DFT results

Within mBEEF, tetragonal Pt-Ag compound PtAg in P4/nmm is found to have a density of states within about 0.2 eV of the Fermi level of 0.851 states/eV per atom and a mean Fermi velocity of 4.191 10⁵ m/s. Within BLYP, Fe substituting for B in w-BN in P63mc (1 in 36) is found to have a net spin moment of the cell of 5 μB and a largest spin moment on one atom of 3.696 μB. Within DFT-HSE06, K replacing Rb in monoclinic RbPO3 in P21/c (1/8 substitution) is found to have a computed widest gap near the Fermi level of 7.002 eV and a computed gap between filled and empty levels of 7.002 eV. Within DFT-r2SCAN, a neutral Ga vacancy (site 1 of 2) in Mg3Ga2GeO8 in Cm (28-atom cell) is found to have a computed widest gap near the Fermi level of 1.936 eV and a computed gap between filled and empty levels of 0.000 eV. Within PBEsol+DMFT, monoclinic Rh-Co-Ni compound Rh4CoNi5 in C2/m is found to have a largest lasting moment of a d shell in the paramagnet of 1.176 μB, a largest instantaneous moment of a d shell of 1.765 μB and a mass enhancement of the quasiparticles of 1.993. Within DFT-HSE06, tetragonal Pd4Te (palladium telluride) in P-421c is found to have a volume of 17.0 Å³ per atom. hexagonal CaPtAs (calcium platinum arsenide) in P-6m2 was studied in PET-MAD-S 1.6 (machine-learned potential), where its formation energy equals -1.13 eV per atom. Within PET-OMat-S (machine-learned potential), tetragonal Ni3Pt5Si4 (nickel platinum silicide) in I-42m (remark: doubtful) is found to have an energy of mixing from Pt2Si and Ni2Si in the I4/mmm structure of -18.31 meV/atom. Within DFT-PBEsol, a (101)-oriented tetragonal Y-Cu-Ga compound Y5CuGa4 surface in P4/mmm (film thickness 10.2 Å) is found to have a work function of 3.65 eV. Within DFT-PBEsol, Sc replacing Hf in cubic HfV2O7 in Pa-3 (1/4 substitution) is found to have a substitution energy of 2.83 eV. FeCo2Ge2 in Pmma was studied in AM05+SOC, where its magnetic moment equals 0.50 μB per atom. Lu replacing Sc (next to 3 La and 9 Sc) in rhombohedral La-Sc compound La2Sc3 in R-3m (1/21 substitution) was studied in DFT-r2SCAN, where its density of states within about 0.4 eV of the Fermi level equals 1.317 states/eV per atom. orthorhombic Ru-Rh-Co-Al compound Ru3Rh2CoAl6 in Immm was studied in r2SCAN+rVV10, where its volume equals 12.8 Å³ per atom. Within DFT-r2SCAN, Se replacing Bi (site 2 of 2) in rhombohedral BaBiO3 (barium bismuth oxide) in R3 (1/8 substitution) (remark: doubtful: two programs disagree under PBEsol) is found to have a substitution energy of 0.92 eV. The (001) surface of ZrB12 in Fm-3m (7.4 Å film) was studied in DFT-PBEsol, where its surface energy equals 4.04 J/m². Within DFT-PBEsol, monoclinic In2AlGa3P6 (indium aluminum gallium phosphide) in Cm is found to have a hole mass (harmonic mean over directions) of 0.232 m_e and an energy of mixing from InGa2P3 and InAl2P3 in the C2/m structure of -1.377 meV/atom.